| Compound | System | Functional | Remark | Arrhenius activation energy of desorption of the gaseous product (250 °C) [eV] | Log10 of the rate constant of desorption of the gaseous product in s⁻¹ (250 °C) |
|---|---|---|---|---|---|
| a-Si$_{3}$N$_{4}$ with an areal density of 4.3 per nm² for NH$_{2}$ and 4.3 per nm² for NH | reaction C2H2N3* + H* → triazole at a full inhibitor layer of 1,2,4-triazole (bound by triazole + NH2* → C2H2N3* + NH3; 3.4 per nm²), simulation cell cross-section 1.16 nm² | transition-state theory on ωB97M-V//r2SCAN+rVV10 | r2SCAN+rVV10 missed its lab check on layers' densities and losses; its edge-sharing tetrahedra may be unusually reactive; one patch of a glass that a learned potential made; the slab has a lower form | 2.01 | -1.4 |